Simulation summary

crystal	symmetry	method	difference between the highest and the lowest plasma frequency [eV]
C4 O4 Ti7	P3m1	r2SCAN+rVV10	4.09
Y7Ru2Rh4Cl2	I4/mmm	r2SCAN+rVV10	3.78
Nd2SbTe3	P4mm	r2SCAN+rVV10	4.32